Simulation summary

Q: What does RPBE//r²SCAN+rVV10 give for the reaction Zr* + 4 F* + 3 Htfac(g) → Zr vacancy + ZrF(tfac)3(g) + 3 HF(g) (tfac = trifluoroacetylacetonate) at a top Zr atom (originally bonded to 6 F; already out on the surface, 6.4 Å from its lattice site) on F-covered monoclinic ZrO₂(-111), 18.0 F atoms/nm² (1.33 nm² cell of a rebuilt version of the surface) (remark: r2SCAN+rVV10 missed its lab check on which materials etch; the surface has many rebuilt forms, and lower ones may exist; the surface is metastable, as it has a lower form)?
A: The overall reaction energy per atom removed is 1.93 eV.